Relaxed structures from a DFT study of these cases:
- a 2-atom Pd cluster on bare Si(100), with buckled dimers (p(2×2))
- a single Pd adatom on bare Si(100), with buckled dimers (p(2×2))
- a 3-atom Pd cluster on bare Si(100), with buckled dimers (p(2×2))
- a 4-atom Pd cluster on bare Si(100), with buckled dimers (p(2×2))
- a 5-atom Pd cluster on bare Si(100), with buckled dimers (p(2×2))
- a 6-atom Pd cluster on bare Si(100), with buckled dimers (p(2×2))

They can include metastable forms and reference structures, such as a clean host or a free molecule. Learned potentials proposed many of the starting structures, and made any amorphous part.

A slab (H16PdSi56), relaxed in r2SCAN+rVV10 with the first 32 atoms held:
73
Lattice="10.8715 0 0 0 10.8715 0 0 0 27.7" pbc="T T F"
H 0.814 0.798 2.007
H 6.227 0.815 2
H 1.92 1.904 2.007
H 7.338 1.927 2
H 3.515 3.532 2.007
H 8.969 3.509 2
H 4.622 4.638 2.007
H 10.08 4.621 2
H 6.25 6.233 2.007
H 0.791 6.251 2
H 7.356 7.34 2.007
H 1.903 7.362 2
H 3.533 8.945 2
H 8.951 8.968 2.007
H 4.644 10.056 2
H 10.057 10.074 2.007
Si 0 0 2.928
Si 5.436 0 2.928
Si 2.718 2.718 2.928
Si 8.154 2.718 2.928
Si 0 5.436 2.928
Si 5.436 5.436 2.928
Si 2.718 8.154 2.928
Si 8.154 8.154 2.928
Si 4.077 1.359 4.287
Si 9.513 1.359 4.287
Si 1.359 4.077 4.287
Si 6.795 4.077 4.287
Si 4.077 6.795 4.287
Si 9.513 6.795 4.287
Si 1.359 9.513 4.287
Si 6.795 9.513 4.287
Si 10.824 2.76 5.648
Si 2.719 5.436 5.639
Si 8.155 5.423 5.65
Si 0.046 8.108 5.63
Si 5.393 8.204 5.646
Si 2.73 0.004 5.661
Si 8.144 0.01 5.65
Si 5.477 2.672 5.659
Si 1.353 1.416 6.928
Si 4.104 4.064 6.928
Si 6.774 6.822 6.908
Si 9.546 9.494 6.892
Si 6.811 1.328 7.111
Si 9.45 4.057 7.095
Si 1.382 6.764 7.059
Si 4.074 9.546 7.102
Si 0.01 0.004 8.216
Si 5.444 5.449 8.249
Si 8.172 8.158 8.223
Si 2.732 2.75 8.295
Si 10.866 5.396 8.427
Si 2.728 8.141 8.471
Si 5.454 10.87 8.549
Si 8.134 2.68 8.55
Si 4.212 6.8 9.748
Si 9.507 6.881 9.717
Si 1.247 9.505 9.709
Si 9.644 1.276 9.786
Si 4.095 1.519 9.817
Si 1.226 3.846 9.79
Si 6.615 4.054 9.799
Si 6.815 9.332 9.797
Si 2.033 0.68 10.497
Si 7.448 6.106 10.499
Pd 1.089 6.171 10.501
Si 3.235 4.845 10.602
Si 8.899 10.061 10.568
Si 5.871 7.68 11.226
Si 10.552 8.475 11.192
Si 0.41 2.183 11.262
Si 4.897 3.252 11.26

A slab (H16PdSi56), relaxed in r2SCAN+rVV10 with the first 32 atoms held:
73
Lattice="10.8715 0 0 0 10.8715 0 0 0 27.7" pbc="T T F"
H 0.814 0.798 2.007
H 6.227 0.815 2
H 1.92 1.904 2.007
H 7.338 1.927 2
H 3.515 3.532 2.007
H 8.969 3.509 2
H 4.622 4.638 2.007
H 10.08 4.621 2
H 6.25 6.233 2.007
H 0.791 6.251 2
H 7.356 7.34 2.007
H 1.903 7.362 2
H 3.533 8.945 2
H 8.951 8.968 2.007
H 4.644 10.056 2
H 10.057 10.074 2.007
Si 0 0 2.928
Si 5.436 0 2.928
Si 2.718 2.718 2.928
Si 8.154 2.718 2.928
Si 0 5.436 2.928
Si 5.436 5.436 2.928
Si 2.718 8.154 2.928
Si 8.154 8.154 2.928
Si 4.077 1.359 4.287
Si 9.513 1.359 4.287
Si 1.359 4.077 4.287
Si 6.795 4.077 4.287
Si 4.077 6.795 4.287
Si 9.513 6.795 4.287
Si 1.359 9.513 4.287
Si 6.795 9.513 4.287
Si 8.15 0.007 5.647
Si 5.484 2.675 5.646
Si 10.826 2.758 5.639
Si 8.158 5.427 5.636
Si 0.052 8.111 5.645
Si 5.38 8.201 5.647
Si 2.722 10.863 5.645
Si 2.717 5.444 5.65
Si 1.335 1.378 6.904
Si 4.108 4.058 6.915
Si 6.765 6.812 6.891
Si 9.549 9.498 6.905
Si 6.814 1.332 7.093
Si 9.487 4.097 7.074
Si 1.394 6.779 7.098
Si 4.034 9.532 7.105
Si 2.719 2.717 8.228
Si 8.157 8.141 8.188
Si 0 0.015 8.257
Si 5.442 5.446 8.256
Si 5.412 0.004 8.493
Si 8.154 2.724 8.485
Si 0.015 5.42 8.467
Si 2.697 8.167 8.549
Si 1.362 3.938 9.748
Si 9.511 6.904 9.687
Si 6.818 9.38 9.674
Si 4.056 1.489 9.763
Si 9.705 1.452 9.752
Si 6.628 4.022 9.762
Si 4.206 6.798 9.8
Si 1.176 9.514 9.835
Si 8.804 10.32 10.443
Si 1.991 0.714 10.522
Si 3.413 4.725 10.501
Si 7.485 6.061 10.454
Si 10.274 8.606 11.14
Si 4.978 3.131 11.236
Si 5.958 7.653 11.167
Si 0.449 2.333 11.259
Pd 7.904 8.797 11.952

A slab (H16PdSi56), relaxed in r2SCAN+rVV10 with the first 32 atoms held:
73
Lattice="10.8715 0 0 0 10.8715 0 0 0 27.7" pbc="T T F"
H 0.814 0.798 2.007
H 6.227 0.815 2
H 1.92 1.904 2.007
H 7.338 1.927 2
H 3.515 3.532 2.007
H 8.969 3.509 2
H 4.622 4.638 2.007
H 10.08 4.621 2
H 6.25 6.233 2.007
H 0.791 6.251 2
H 7.356 7.34 2.007
H 1.903 7.362 2
H 3.533 8.945 2
H 8.951 8.968 2.007
H 4.644 10.056 2
H 10.057 10.074 2.007
Si 0 0 2.928
Si 5.436 0 2.928
Si 2.718 2.718 2.928
Si 8.154 2.718 2.928
Si 0 5.436 2.928
Si 5.436 5.436 2.928
Si 2.718 8.154 2.928
Si 8.154 8.154 2.928
Si 4.077 1.359 4.287
Si 9.513 1.359 4.287
Si 1.359 4.077 4.287
Si 6.795 4.077 4.287
Si 4.077 6.795 4.287
Si 9.513 6.795 4.287
Si 1.359 9.513 4.287
Si 6.795 9.513 4.287
Si 5.47 2.684 5.637
Si 10.834 2.755 5.639
Si 8.169 5.422 5.643
Si 2.701 5.453 5.645
Si 0.041 8.113 5.65
Si 5.4 8.192 5.639
Si 2.732 10.856 5.643
Si 8.141 0.013 5.651
Si 1.337 1.368 6.901
Si 4.091 4.063 6.898
Si 6.786 6.817 6.901
Si 9.53 9.496 6.917
Si 6.806 1.348 7.087
Si 9.518 4.104 7.089
Si 1.377 6.778 7.109
Si 4.05 9.507 7.089
Si 2.709 2.721 8.215
Si 5.433 5.445 8.214
Si 8.157 8.149 8.242
Si 0.006 10.869 8.242
Si 8.171 2.746 8.489
Si 0.01 5.429 8.521
Si 2.725 8.144 8.521
Si 5.408 10.854 8.489
Si 4.055 1.497 9.732
Si 6.657 4.099 9.732
Si 9.732 1.366 9.785
Si 1.376 3.921 9.771
Si 4.233 6.778 9.771
Si 9.515 6.93 9.773
Si 6.788 9.293 9.785
Si 1.225 9.511 9.773
Pd 7.302 0.852 9.916
Si 2.005 0.711 10.512
Si 3.445 4.708 10.488
Si 7.443 6.149 10.512
Si 8.898 10.127 10.586
Si 5.029 3.125 11.192
Si 10.478 8.548 11.236
Si 0.463 2.296 11.257
Si 5.857 7.691 11.257

A slab (H16PdSi56), relaxed in PBEsol with the first 32 atoms held:
73
Lattice="10.8715 0 0 0 10.8715 0 0 0 27.7" pbc="T T F"
H 0.814 0.798 2.007
H 6.227 0.815 2
H 1.92 1.904 2.007
H 7.338 1.927 2
H 3.515 3.532 2.007
H 8.969 3.509 2
H 4.622 4.638 2.007
H 10.08 4.621 2
H 6.25 6.233 2.007
H 0.791 6.251 2
H 7.356 7.34 2.007
H 1.903 7.362 2
H 3.533 8.945 2
H 8.951 8.968 2.007
H 4.644 10.056 2
H 10.057 10.074 2.007
Si 0 0 2.928
Si 5.436 0 2.928
Si 2.718 2.718 2.928
Si 8.154 2.718 2.928
Si 0 5.436 2.928
Si 5.436 5.436 2.928
Si 2.718 8.154 2.928
Si 8.154 8.154 2.928
Si 4.077 1.359 4.287
Si 9.513 1.359 4.287
Si 1.359 4.077 4.287
Si 6.795 4.077 4.287
Si 4.077 6.795 4.287
Si 9.513 6.795 4.287
Si 1.359 9.513 4.287
Si 6.795 9.513 4.287
Si 8.14 0.015 5.647
Si 5.475 2.679 5.646
Si 10.834 2.756 5.633
Si 8.167 5.426 5.633
Si 2.702 5.452 5.643
Si 0.044 8.111 5.649
Si 5.399 8.191 5.633
Si 2.728 10.859 5.633
Si 1.339 1.37 6.894
Si 4.091 4.063 6.901
Si 6.784 6.815 6.894
Si 9.528 9.498 6.911
Si 6.814 1.34 7.096
Si 9.527 4.121 7.066
Si 1.379 6.775 7.105
Si 4.033 9.499 7.066
Si 0.008 -0.001 8.232
Si 2.707 2.719 8.215
Si 5.435 5.447 8.215
Si 8.155 8.146 8.232
Si 8.185 2.785 8.467
Si 0.011 5.432 8.512
Si 2.723 8.143 8.512
Si 5.369 10.84 8.467
Pd 7.308 0.846 9.729
Si 4.062 1.5 9.727
Si 6.654 4.092 9.727
Si 9.747 1.401 9.752
Si 1.358 3.909 9.763
Si 4.245 6.796 9.763
Si 9.523 6.942 9.757
Si 6.753 9.279 9.752
Si 1.212 9.503 9.757
Si 3.454 4.7 10.427
Si 1.987 0.724 10.457
Si 7.431 6.168 10.457
Si 8.899 10.127 10.471
Si 5.026 3.128 11.193
Si 10.457 8.569 11.235
Si 0.458 2.295 11.274
Si 5.859 7.696 11.274

A slab (H16PdSi56), relaxed in rev-vdW-DF2 with the first 32 atoms held:
73
Lattice="10.8715 0 0 0 10.8715 0 0 0 27.7" pbc="T T F"
H 0.814 0.798 2.007
H 6.227 0.815 2
H 1.92 1.904 2.007
H 7.338 1.927 2
H 3.515 3.532 2.007
H 8.969 3.509 2
H 4.622 4.638 2.007
H 10.08 4.621 2
H 6.25 6.233 2.007
H 0.791 6.251 2
H 7.356 7.34 2.007
H 1.903 7.362 2
H 3.533 8.945 2
H 8.951 8.968 2.007
H 4.644 10.056 2
H 10.057 10.074 2.007
Si 0 0 2.928
Si 5.436 0 2.928
Si 2.718 2.718 2.928
Si 8.154 2.718 2.928
Si 0 5.436 2.928
Si 5.436 5.436 2.928
Si 2.718 8.154 2.928
Si 8.154 8.154 2.928
Si 4.077 1.359 4.287
Si 9.513 1.359 4.287
Si 1.359 4.077 4.287
Si 6.795 4.077 4.287
Si 4.077 6.795 4.287
Si 9.513 6.795 4.287
Si 1.359 9.513 4.287
Si 6.795 9.513 4.287
Si 5.471 2.683 5.644
Si 8.145 0.01 5.656
Si 10.834 2.755 5.651
Si 8.168 5.426 5.655
Si 2.704 5.45 5.654
Si 0.041 8.113 5.661
Si 5.399 8.192 5.651
Si 2.728 10.858 5.655
Si 1.333 1.367 6.929
Si 4.093 4.061 6.921
Si 6.787 6.822 6.929
Si 9.529 9.496 6.939
Si 6.808 1.346 7.094
Si 9.516 4.106 7.106
Si 1.379 6.775 7.124
Si 4.048 9.509 7.106
Si 2.713 2.716 8.249
Si 5.437 5.442 8.248
Si 8.16 8.155 8.282
Si 10.87 10.866 8.282
Si 8.17 2.731 8.507
Si 0.014 5.428 8.544
Si 2.726 8.14 8.544
Si 5.423 10.855 8.507
Si 9.722 1.379 9.829
Si 4.074 1.49 9.769
Si 1.373 3.916 9.812
Si 6.664 4.08 9.768
Si 4.238 6.782 9.812
Si 9.528 6.931 9.814
Si 6.775 9.303 9.829
Si 1.223 9.498 9.814
Pd 7.263 0.891 10.076
Si 3.456 4.698 10.537
Si 2.012 0.706 10.553
Si 7.449 6.142 10.553
Si 8.901 10.125 10.624
Si 0.456 2.304 11.334
Si 5.058 3.097 11.272
Si 5.851 7.698 11.334
Si 10.492 8.534 11.322

A slab (H16Pd2Si56), relaxed in r2SCAN+rVV10 with the first 32 atoms held:
74
Lattice="10.8715 0 0 0 10.8715 0 0 0 27.7" pbc="T T F"
H 0.814 0.798 2.007
H 6.227 0.815 2
H 1.92 1.904 2.007
H 7.338 1.927 2
H 3.515 3.532 2.007
H 8.969 3.509 2
H 4.622 4.638 2.007
H 10.08 4.621 2
H 6.25 6.233 2.007
H 0.791 6.251 2
H 7.356 7.34 2.007
H 1.903 7.362 2
H 3.533 8.945 2
H 8.951 8.968 2.007
H 4.644 10.056 2
H 10.057 10.074 2.007
Si 0 0 2.928
Si 5.436 0 2.928
Si 2.718 2.718 2.928
Si 8.154 2.718 2.928
Si 0 5.436 2.928
Si 5.436 5.436 2.928
Si 2.718 8.154 2.928
Si 8.154 8.154 2.928
Si 4.077 1.359 4.287
Si 9.513 1.359 4.287
Si 1.359 4.077 4.287
Si 6.795 4.077 4.287
Si 4.077 6.795 4.287
Si 9.513 6.795 4.287
Si 1.359 9.513 4.287
Si 6.795 9.513 4.287
Si 2.723 0.002 5.631
Si 10.83 2.758 5.645
Si 0.034 8.119 5.649
Si 5.403 8.182 5.639
Si 8.141 0.013 5.656
Si 5.476 2.678 5.652
Si 2.712 5.444 5.656
Si 8.166 5.425 5.652
Si 1.336 1.374 6.904
Si 4.087 4.045 6.924
Si 6.762 6.791 6.921
Si 9.522 9.488 6.919
Si 4.084 9.562 7.043
Si 6.816 1.348 7.108
Si 9.485 4.077 7.098
Si 1.376 6.774 7.092
Si 10.859 0.006 8.241
Si 2.712 2.692 8.242
Si 8.133 8.144 8.244
Si 5.439 5.399 8.264
Si 2.729 8.239 8.447
Si 8.152 2.719 8.535
Si 10.861 5.406 8.513
Si 5.446 10.856 8.497
Si 4.356 6.962 9.627
Si 9.515 6.925 9.748
Si 9.678 1.386 9.787
Si 4.081 1.461 9.751
Si 1.369 3.826 9.791
Si 6.646 4.067 9.814
Pd 1.943 6.251 9.836
Si 6.841 9.416 9.775
Si 1.224 9.532 9.753
Si 2.006 0.711 10.516
Si 7.489 6.123 10.535
Si 8.905 10.202 10.466
Si 3.377 4.623 10.833
Si 5.034 3.036 11.241
Si 5.979 7.761 11.234
Si 10.449 8.584 11.216
Si 0.428 2.263 11.295
Pd 3.972 6.593 11.877

A slab (H16Pd2Si56), relaxed in r2SCAN+rVV10 with the first 32 atoms held:
74
Lattice="10.8715 0 0 0 10.8715 0 0 0 27.7" pbc="T T F"
H 0.814 0.798 2.007
H 6.227 0.815 2
H 1.92 1.904 2.007
H 7.338 1.927 2
H 3.515 3.532 2.007
H 8.969 3.509 2
H 4.622 4.638 2.007
H 10.08 4.621 2
H 6.25 6.233 2.007
H 0.791 6.251 2
H 7.356 7.34 2.007
H 1.903 7.362 2
H 3.533 8.945 2
H 8.951 8.968 2.007
H 4.644 10.056 2
H 10.057 10.074 2.007
Si 0 0 2.928
Si 5.436 0 2.928
Si 2.718 2.718 2.928
Si 8.154 2.718 2.928
Si 0 5.436 2.928
Si 5.436 5.436 2.928
Si 2.718 8.154 2.928
Si 8.154 8.154 2.928
Si 4.077 1.359 4.287
Si 9.513 1.359 4.287
Si 1.359 4.077 4.287
Si 6.795 4.077 4.287
Si 4.077 6.795 4.287
Si 9.513 6.795 4.287
Si 1.359 9.513 4.287
Si 6.795 9.513 4.287
Si 5.474 2.68 5.623
Si 10.843 2.754 5.647
Si 2.702 5.451 5.643
Si 8.15 10.87 5.631
Si 8.173 5.432 5.652
Si 0.039 8.121 5.655
Si 5.393 8.193 5.654
Si 2.719 10.854 5.665
Si 1.306 1.355 6.938
Si 4.085 4.048 6.881
Si 6.777 6.808 6.919
Si 9.506 9.48 6.926
Si 6.799 1.32 7.035
Si 9.551 4.142 7.085
Si 1.4 6.805 7.098
Si 4.049 9.515 7.111
Si 2.726 2.701 8.213
Si 5.405 5.428 8.209
Si 8.139 8.143 8.266
Si 10.833 10.838 8.291
Si 8.178 2.701 8.366
Si 5.444 0 8.475
Si 0.084 5.477 8.553
Si 2.71 8.15 8.558
Si 4.086 1.476 9.72
Si 6.608 4.109 9.713
Si 6.82 9.423 9.746
Si 9.745 1.499 9.772
Si 1.501 3.974 9.773
Si 4.257 6.795 9.805
Si 9.559 7.048 9.826
Si 1.186 9.496 9.828
Pd 9.027 4.588 9.885
Si 2.04 0.685 10.475
Pd 7.5 1.96 10.562
Si 3.581 4.692 10.592
Si 7.435 6.215 10.561
Si 8.766 10.39 10.632
Si 0.556 2.33 11.229
Si 5.1 3.009 11.243
Si 5.873 7.805 11.23
Si 10.365 8.715 11.333

A slab (H16Pd2Si56), relaxed in r2SCAN+rVV10 with the first 32 atoms held:
74
Lattice="10.8715 0 0 0 10.8715 0 0 0 27.7" pbc="T T F"
H 0.814 0.798 2.007
H 6.227 0.815 2
H 1.92 1.904 2.007
H 7.338 1.927 2
H 3.515 3.532 2.007
H 8.969 3.509 2
H 4.622 4.638 2.007
H 10.08 4.621 2
H 6.25 6.233 2.007
H 0.791 6.251 2
H 7.356 7.34 2.007
H 1.903 7.362 2
H 3.533 8.945 2
H 8.951 8.968 2.007
H 4.644 10.056 2
H 10.057 10.074 2.007
Si 0 0 2.928
Si 5.436 0 2.928
Si 2.718 2.718 2.928
Si 8.154 2.718 2.928
Si 0 5.436 2.928
Si 5.436 5.436 2.928
Si 2.718 8.154 2.928
Si 8.154 8.154 2.928
Si 4.077 1.359 4.287
Si 9.513 1.359 4.287
Si 1.359 4.077 4.287
Si 6.795 4.077 4.287
Si 4.077 6.795 4.287
Si 9.513 6.795 4.287
Si 1.359 9.513 4.287
Si 6.795 9.513 4.287
Si 5.475 2.676 5.627
Si 10.835 2.76 5.646
Si 2.705 5.445 5.647
Si 8.167 5.436 5.643
Si 5.388 8.198 5.644
Si 8.158 10.867 5.637
Si 0.05 8.113 5.656
Si 2.715 10.859 5.663
Si 1.289 1.348 6.938
Si 4.073 4.031 6.895
Si 6.756 6.801 6.904
Si 9.516 9.467 6.93
Si 6.826 1.341 7.038
Si 9.542 4.146 7.077
Si 1.398 6.785 7.107
Si 4.057 9.526 7.102
Si 2.696 2.69 8.229
Si 5.389 5.425 8.212
Si 8.127 8.125 8.245
Si 10.837 10.821 8.309
Si 8.167 2.761 8.379
Si 5.472 0.001 8.461
Si 0.043 5.457 8.537
Si 2.729 8.148 8.54
Si 4.112 1.472 9.71
Si 9.723 1.549 9.68
Si 6.71 4.17 9.692
Si 6.837 9.409 9.727
Si 1.488 3.999 9.781
Si 4.282 6.827 9.796
Si 9.557 6.975 9.791
Si 1.208 9.476 9.822
Si 2.096 0.645 10.486
Si 3.591 4.734 10.548
Si 7.493 6.206 10.498
Pd 7.284 2.039 10.562
Si 8.746 10.345 10.706
Si 0.604 2.31 11.188
Si 5.091 3.054 11.213
Si 5.921 7.783 11.227
Si 10.371 8.656 11.265
Pd 9.531 1.22 12.009

A slab (H16Pd2Si56), relaxed in r2SCAN+rVV10 with the first 32 atoms held:
74
Lattice="10.8715 0 0 0 10.8715 0 0 0 27.7" pbc="T T F"
H 0.814 0.798 2.007
H 6.227 0.815 2
H 1.92 1.904 2.007
H 7.338 1.927 2
H 3.515 3.532 2.007
H 8.969 3.509 2
H 4.622 4.638 2.007
H 10.08 4.621 2
H 6.25 6.233 2.007
H 0.791 6.251 2
H 7.356 7.34 2.007
H 1.903 7.362 2
H 3.533 8.945 2
H 8.951 8.968 2.007
H 4.644 10.056 2
H 10.057 10.074 2.007
Si 0 0 2.928
Si 5.436 0 2.928
Si 2.718 2.718 2.928
Si 8.154 2.718 2.928
Si 0 5.436 2.928
Si 5.436 5.436 2.928
Si 2.718 8.154 2.928
Si 8.154 8.154 2.928
Si 4.077 1.359 4.287
Si 9.513 1.359 4.287
Si 1.359 4.077 4.287
Si 6.795 4.077 4.287
Si 4.077 6.795 4.287
Si 9.513 6.795 4.287
Si 1.359 9.513 4.287
Si 6.795 9.513 4.287
Si 8.141 0.014 5.646
Si 10.823 2.757 5.645
Si 2.718 5.435 5.639
Si 0.049 8.107 5.631
Si 5.393 8.203 5.648
Si 2.726 10.867 5.648
Si 5.483 2.676 5.652
Si 8.155 5.428 5.654
Si 1.328 1.373 6.913
Si 4.089 4.043 6.922
Si 6.743 6.801 6.922
Si 9.528 9.482 6.884
Si 6.823 1.346 7.106
Si 9.48 4.082 7.091
Si 1.392 6.772 7.064
Si 4.086 9.57 7.095
Si 2.704 2.701 8.246
Si 8.151 8.152 8.209
Si 10.858 10.842 8.225
Si 5.413 5.418 8.276
Si 2.773 8.137 8.441
Si 5.458 0.029 8.539
Si 8.146 2.715 8.536
Si 0.023 5.408 8.455
Si 1.376 3.945 9.728
Si 9.511 6.875 9.67
Si 1.315 9.533 9.701
Si 9.68 1.361 9.789
Si 4.114 1.558 9.807
Si 6.623 4.058 9.816
Si 4.337 6.908 9.758
Si 6.861 9.398 9.774
Si 2.061 0.73 10.484
Si 7.469 6.117 10.476
Si 8.87 10.221 10.622
Si 3.267 4.959 10.674
Pd 2.118 7.063 10.676
Si 10.51 8.524 11.033
Si 0.477 2.297 11.199
Si 5.974 7.744 11.24
Si 4.901 3.271 11.289
Pd 0.572 7.564 12.763

A slab (H16Pd2Si56), relaxed in r2SCAN+rVV10 with the first 32 atoms held:
74
Lattice="10.8715 0 0 0 10.8715 0 0 0 27.7" pbc="T T F"
H 0.814 0.798 2.007
H 6.227 0.815 2
H 1.92 1.904 2.007
H 7.338 1.927 2
H 3.515 3.532 2.007
H 8.969 3.509 2
H 4.622 4.638 2.007
H 10.08 4.621 2
H 6.25 6.233 2.007
H 0.791 6.251 2
H 7.356 7.34 2.007
H 1.903 7.362 2
H 3.533 8.945 2
H 8.951 8.968 2.007
H 4.644 10.056 2
H 10.057 10.074 2.007
Si 0 0 2.928
Si 5.436 0 2.928
Si 2.718 2.718 2.928
Si 8.154 2.718 2.928
Si 0 5.436 2.928
Si 5.436 5.436 2.928
Si 2.718 8.154 2.928
Si 8.154 8.154 2.928
Si 4.077 1.359 4.287
Si 9.513 1.359 4.287
Si 1.359 4.077 4.287
Si 6.795 4.077 4.287
Si 4.077 6.795 4.287
Si 9.513 6.795 4.287
Si 1.359 9.513 4.287
Si 6.795 9.513 4.287
Si 8.148 0.002 5.63
Si 5.475 2.685 5.621
Si 10.843 2.75 5.644
Si 8.173 5.427 5.646
Si 2.696 5.458 5.641
Si 0.039 8.125 5.655
Si 5.392 8.189 5.652
Si 2.721 10.85 5.659
Si 1.304 1.344 6.933
Si 4.082 4.054 6.876
Si 6.773 6.796 6.916
Si 9.506 9.487 6.928
Si 6.798 1.327 7.039
Si 9.552 4.14 7.084
Si 1.392 6.806 7.109
Si 4.047 9.511 7.115
Si 2.727 2.696 8.188
Si 5.397 5.428 8.217
Si 8.135 8.138 8.244
Si 10.829 10.839 8.303
Si 8.193 2.696 8.367
Si 5.441 10.87 8.47
Si 0.079 5.466 8.554
Si 2.71 8.146 8.575
Si 4.052 1.46 9.704
Si 1.547 3.985 9.745
Si 6.854 9.441 9.719
Si 9.784 1.529 9.788
Si 6.567 4.106 9.758
Si 4.285 6.817 9.826
Si 9.51 7.027 9.814
Pd 8.998 4.591 9.897
Si 1.166 9.485 9.853
Si 2.007 0.683 10.492
Pd 7.544 1.981 10.567
Si 3.632 4.696 10.593
Si 7.378 6.197 10.586
Si 8.785 10.419 10.629
Si 0.584 2.38 11.234
Si 5.89 7.854 11.23
Si 5.074 2.959 11.259
Si 10.319 8.705 11.305

A slab (H16Pd2Si56), relaxed in r2SCAN+rVV10 with the first 32 atoms held:
74
Lattice="10.8715 0 0 0 10.8715 0 0 0 27.7" pbc="T T F"
H 0.814 0.798 2.007
H 6.227 0.815 2
H 1.92 1.904 2.007
H 7.338 1.927 2
H 3.515 3.532 2.007
H 8.969 3.509 2
H 4.622 4.638 2.007
H 10.08 4.621 2
H 6.25 6.233 2.007
H 0.791 6.251 2
H 7.356 7.34 2.007
H 1.903 7.362 2
H 3.533 8.945 2
H 8.951 8.968 2.007
H 4.644 10.056 2
H 10.057 10.074 2.007
Si 0 0 2.928
Si 5.436 0 2.928
Si 2.718 2.718 2.928
Si 8.154 2.718 2.928
Si 0 5.436 2.928
Si 5.436 5.436 2.928
Si 2.718 8.154 2.928
Si 8.154 8.154 2.928
Si 4.077 1.359 4.287
Si 9.513 1.359 4.287
Si 1.359 4.077 4.287
Si 6.795 4.077 4.287
Si 4.077 6.795 4.287
Si 9.513 6.795 4.287
Si 1.359 9.513 4.287
Si 6.795 9.513 4.287
Si 5.479 2.683 5.649
Si 10.828 2.755 5.647
Si 2.71 5.448 5.648
Si 8.171 5.417 5.647
Si 0.036 8.124 5.642
Si 5.406 8.172 5.635
Si 2.722 10.867 5.628
Si 8.14 0.016 5.651
Si 1.332 1.364 6.908
Si 4.088 4.055 6.919
Si 6.764 6.778 6.917
Si 9.523 9.492 6.916
Si 4.084 9.55 7.037
Si 6.817 1.352 7.106
Si 9.486 4.078 7.108
Si 1.371 6.776 7.086
Si 2.726 2.686 8.217
Si 8.139 8.132 8.218
Si 10.848 0.009 8.256
Si 5.429 5.409 8.272
Si 0.004 5.415 8.502
Si 2.715 8.243 8.453
Si 5.442 10.857 8.477
Si 8.14 2.727 8.551
Si 4.372 6.989 9.638
Si 4.053 1.436 9.725
Si 9.49 6.902 9.728
Si 6.892 9.447 9.722
Si 9.701 1.429 9.822
Si 1.424 3.848 9.755
Si 6.6 4.048 9.845
Si 1.197 9.509 9.773
Pd 1.978 6.236 9.86
Si 1.982 0.69 10.504
Si 7.461 6.106 10.517
Si 8.954 10.222 10.468
Si 3.394 4.615 10.936
Si 6.021 7.805 11.2
Si 10.427 8.544 11.216
Si 0.478 2.303 11.291
Si 5.021 2.964 11.273
Pd 4.054 6.585 11.887

A slab (H16Pd2Si56), relaxed in r2SCAN+rVV10 with the first 32 atoms held:
74
Lattice="10.8715 0 0 0 10.8715 0 0 0 27.7" pbc="T T F"
H 0.814 0.798 2.007
H 6.227 0.815 2
H 1.92 1.904 2.007
H 7.338 1.927 2
H 3.515 3.532 2.007
H 8.969 3.509 2
H 4.622 4.638 2.007
H 10.08 4.621 2
H 6.25 6.233 2.007
H 0.791 6.251 2
H 7.356 7.34 2.007
H 1.903 7.362 2
H 3.533 8.945 2
H 8.951 8.968 2.007
H 4.644 10.056 2
H 10.057 10.074 2.007
Si 0 0 2.928
Si 5.436 0 2.928
Si 2.718 2.718 2.928
Si 8.154 2.718 2.928
Si 0 5.436 2.928
Si 5.436 5.436 2.928
Si 2.718 8.154 2.928
Si 8.154 8.154 2.928
Si 4.077 1.359 4.287
Si 9.513 1.359 4.287
Si 1.359 4.077 4.287
Si 6.795 4.077 4.287
Si 4.077 6.795 4.287
Si 9.513 6.795 4.287
Si 1.359 9.513 4.287
Si 6.795 9.513 4.287
Si 8.134 0.02 5.638
Si 5.464 2.69 5.65
Si 10.854 2.746 5.635
Si 8.174 5.426 5.639
Si 5.408 8.172 5.635
Si 2.728 10.852 5.639
Si 2.697 5.457 5.656
Si 0.028 8.126 5.656
Si 1.35 1.364 6.916
Si 4.085 4.069 6.917
Si 6.79 6.804 6.916
Si 9.513 9.512 6.92
Si 6.803 1.351 7.062
Si 9.572 4.142 7.061
Si 1.361 6.793 7.118
Si 4.012 9.454 7.061
Si 10.828 0.044 8.248
Si 2.707 2.73 8.24
Si 5.424 5.447 8.24
Si 8.11 8.198 8.248
Si 8.256 2.848 8.462
Si 5.306 10.77 8.462
Si 0.039 5.456 8.559
Si 2.698 8.115 8.56
Pd 7.146 1.009 9.486
Si 4.023 1.435 9.724
Si 6.72 4.131 9.724
Si 9.652 1.351 9.79
Si 1.424 3.936 9.837
Si 4.218 6.73 9.837
Si 9.434 6.919 9.791
Si 6.803 9.374 9.79
Si 1.235 9.591 9.791
Si 1.936 0.808 10.554
Si 7.346 6.218 10.554
Si 3.529 4.625 10.667
Si 9.981 9.044 10.654
Si 5.22 2.934 11.155
Si 8.383 10.643 11.249
Si 0.358 2.346 11.266
Si 5.808 7.796 11.266
Pd 6.777 1.379 12.096
